{"compound": "orthorhombic Al6As4SbP", "space_group": "C222, No. 21", "system": "neutral Al monovacancy (next to 4 As), simulation box of 24 atoms", "method": "DFT (PBEsol)", "calculated largest Eg near the Fermi energy [eV]": 0.811, "calculated HOMO-LUMO energy gap ΔEHL [eV]": 0.000}
{"compound": "trigonal Ni2SbPS6", "space_group": "P31m, No. 157", "system": "neutral Ni monovacancy, simulation box of 30 atoms", "method": "rev-vdW-DF2", "remark": "doubtful", "total spin magnetic moment of the cell [μB]": 0.476, "maximum local spin moment [μB]": 0.078}
{"compound": "trigonal AlGa2SbAs2", "space_group": "P3m1, No. 156", "system": "(11-20) surface, 6.2 Å thick film", "method": "DFT (PBEsol)", "ionization potential (IP) [eV]": 4.99}
{"compound": "hcp Na", "system": "(0001) surface, 9.3 Å thick film", "method": "EAM (force field)", "surface energy [J/m²]": 0.13, "expt.": "Na (bcc, Im-3m): mean surface energy = 0.273 J/m² (polycrystal, ultrasonic measurement)"}
{"compound": "perovskite MgGeO3", "space_group": "Pnma", "system": "(100) surface, 10.3 Å film", "method": "HSE06@PBE", "ionization potential (IP) [eV]": 7.73}
{"compound": "MgPbSeTe", "space_group": "R3m", "system": "(11-20) surface, 8.5 Å film", "method": "r2SCAN meta-GGA", "surface energy [J/m²]": 0.29}
{"compound": "GaIn2Se4", "system": "neutral In monovacancy (4-fold site) in a sheet, simulation box of 28 atoms", "method": "DFT (PBEsol)", "remark": "doubtful", "average DOS within approximately ±0.4 eV of the Fermi level [states/eV per atom]": 0.125}
{"compound": "orthorhombic ordered Hf0.5Ti0.5Si2", "space_group": "Amm2, No. 38", "system": "(010) surface, 7.2 Å thick film", "method": "DFT-LDA", "electron work function [eV]": 4.48}
{"compound": "orthorhombic VTiHfN3", "space_group": "Imm2, No. 44", "system": "(010) surface, 6.5 Å thick film", "method": "DFT (PBE)", "surface energy [J/m²]": 1.26}
{"compound": "kesterite SnZnCu2Se4", "method": "PBE+D3(BJ)", "calculated largest Eg near the Fermi energy [eV]": 0.459, "calculated HOMO-LUMO energy gap ΔEHL [eV]": 0.035, "expt.": "band gap = 1.0 eV (kesterite, approximate value)"}
{"compound": "SnZrO4", "system": "sheet", "method": "DFT (PBEsol)", "unit cell dimension a [Å]": 3.224, "lattice parameter b [Å]": 5.633, "average distance from each atom to its closest neighbor [Å]": 2.099, "thickness t measured between outermost atomic centres [Å]": 1.973, "mean bond length at the Sn site for 6-fold coordination [Å]": 2.102}
{"compound": "rhombohedral ordered Ge0.75Si0.25", "space_group": "R3m, No. 160", "system": "(11-20) surface, 9.9 Å layer with hydrogen surface passivation", "method": "r2SCAN meta-GGA", "slab thickness between the outermost non-H nuclei [Å]": 7.938, "closest contact distance among atoms other than hydrogen [Å]": 2.384}
{"compound": "orthorhombic Sn8AuPt", "space_group": "C222, No. 21", "method": "DFT (PBEsol)", "unit cell dimension a [Å]": 6.491, "lattice parameter b [Å]": 11.58, "unit-cell parameter c [Å]": 6.432, "crystallographic density Dx [g/cm³]": 9.216, "average distance from each atom to its closest neighbor [Å]": 2.800, "mean bond length at the Sn site for 4-fold coordination [Å]": 2.929}
{"compound": "monoclinic ordered Sb2Se1.5Te1.5", "space_group": "C2/m, No. 12", "system": "2D sheet, 2-layer-thick film", "method": "rev-vdW-DF2", "ionization potential (IP) [eV]": 5.16}
{"compound": "monoclinic BiSb3Te6", "space_group": "Cm, No. 8", "system": "2D sheet, 1 ML", "method": "PBE+D3(BJ)", "cleaving energy [J/m²]": 0.46}
{"compound": "hexagonal PdBaLiH3", "space_group": "P63/mmc, No. 194", "method": "DFT (PBEsol)", "cell volume per atom [Å3/atom]": 14.2}